Computed values

- MgSe2O5 (Pbcn), at 300 K: r2SCAN meta-GGA frequency at which the normalised accumulated lattice thermal conductivity for 100 nm crystallites reaches 50% 63 cm^-1, frequency at which the normalised accumulated lattice thermal conductivity for 100 nm crystallites reaches 90% 237 cm^-1
- Eu2GeOsO8 (C2, #5), at a temperature of 300 K: r2SCAN meta-GGA frequency at which the normalised accumulated lattice thermal conductivity for 100 nm crystallites reaches 50% 65 cm^-1, frequency at which the normalised accumulated lattice thermal conductivity for 100 nm crystallites reaches 90% 146 cm^-1
- HfO2 (Pmn21), at 600 K: r2SCAN meta-GGA frequency at which the normalised accumulated lattice thermal conductivity for 100 nm crystallites reaches 50% 107 cm^-1, frequency at which the normalised accumulated lattice thermal conductivity for 100 nm crystallites reaches 90% 402 cm^-1
- NiAlCr4S8 (nickel aluminum chromium sulfide) (F-43m, #216), at a temperature of 600 K: r2SCAN meta-GGA frequency at which the normalised accumulated lattice thermal conductivity for 100 nm crystallites reaches 50% 78 cm^-1, frequency at which the normalised accumulated lattice thermal conductivity for 100 nm crystallites reaches 90% 186 cm^-1
- SrPd(PO4)2 (C2/c, #15), at a temperature of 300 K: r2SCAN meta-GGA frequency at which the normalised accumulated lattice thermal conductivity for 100 nm crystallites reaches 50% 73 cm^-1, frequency at which the normalised accumulated lattice thermal conductivity for 100 nm crystallites reaches 90% 315 cm^-1
- PtSc6O12 (platinum scandium oxide) (R-3, #148), at a temperature of 600 K: r2SCAN meta-GGA frequency at which the normalised accumulated lattice thermal conductivity for 100 nm crystallites reaches 50% 83 cm^-1, frequency at which the normalised accumulated lattice thermal conductivity for 100 nm crystallites reaches 90% 354 cm^-1
- SrMnGe (P4/nmm), at 300 K: r2SCAN+rVV10 frequency at which the normalised accumulated lattice thermal conductivity for 100 nm crystallites reaches 50% 92 cm^-1, frequency at which the normalised accumulated lattice thermal conductivity for 100 nm crystallites reaches 90% 137 cm^-1
- NiPt2O6 (nickel platinum oxide) (P-31m, #162), at a temperature of 300 K: r2SCAN+U frequency at which the normalised accumulated lattice thermal conductivity for 100 nm crystallites reaches 50% 103 cm^-1, frequency at which the normalised accumulated lattice thermal conductivity for 100 nm crystallites reaches 90% 212 cm^-1
- BaNbF7 (P21/m), at 300 K: r2SCAN meta-GGA frequency at which the normalised accumulated lattice thermal conductivity for 100 nm crystallites reaches 50% 59 cm^-1, frequency at which the normalised accumulated lattice thermal conductivity for 100 nm crystallites reaches 90% 519 cm^-1
- Li2BeSiTe4 (I-4), at 600 K: r2SCAN+rVV10 frequency at which the normalised accumulated lattice thermal conductivity for 100 nm crystallites reaches 50% 41 cm^-1, frequency at which the normalised accumulated lattice thermal conductivity for 100 nm crystallites reaches 90% 91 cm^-1
- SrScSi4N7 (P63mc), at 600 K: r2SCAN meta-GGA frequency at which the normalised accumulated lattice thermal conductivity for 100 nm crystallites reaches 50% 169 cm^-1, frequency at which the normalised accumulated lattice thermal conductivity for 100 nm crystallites reaches 90% 508 cm^-1
- CsFe3(SeO3)2F6 (P-3m1, #164), at a temperature of 300 K: r2SCAN+U frequency at which the normalised accumulated lattice thermal conductivity for 100 nm crystallites reaches 50% 85 cm^-1, frequency at which the normalised accumulated lattice thermal conductivity for 100 nm crystallites reaches 90% 255 cm^-1
- Bi2CoMnO6 (C2/c), at 300 K: r2SCAN+U frequency at which the normalised accumulated lattice thermal conductivity for 100 nm crystallites reaches 50% 56 cm^-1, frequency at which the normalised accumulated lattice thermal conductivity for 100 nm crystallites reaches 90% 242 cm^-1
- AgCu2NbSe4 (silver copper niobium selenide) (P-42m, #111), at a temperature of 300 K: r2SCAN+rVV10 frequency at which the normalised accumulated lattice thermal conductivity for 100 nm crystallites reaches 50% 34 cm^-1, frequency at which the normalised accumulated lattice thermal conductivity for 100 nm crystallites reaches 90% 69 cm^-1
- Al3CrS6 (R3), at 300 K: r2SCAN meta-GGA frequency at which the normalised accumulated lattice thermal conductivity for 100 nm crystallites reaches 50% 102 cm^-1, frequency at which the normalised accumulated lattice thermal conductivity for 100 nm crystallites reaches 90% 247 cm^-1
- FrNiAlF6 (Imma), at 600 K: r2SCAN+U frequency at which the normalised accumulated lattice thermal conductivity for 100 nm crystallites reaches 50% 141 cm^-1, frequency at which the normalised accumulated lattice thermal conductivity for 100 nm crystallites reaches 90% 517 cm^-1